{"compound": "ordered Hf₀.₅Zr₀.₅O₂", "space_group": "Pc, monoclinic", "system": "Ta-Al pair (TaHf–AlHf), an ordered alloy, in its lowest form at each charge", "method": "HSE06", "remark": "the supercell may bias an open shell's anisotropy; it may have changed its form; not checked against measurements", "transition level above the valence band top at -2% biaxial strain in the (001) plane (0/-1) [eV]": 5.009}